| Crystal | Method | Compression modulus [GPa] |
|---|---|---|
| CsCl-type PdCa | r2SCAN meta-GGA | 61 |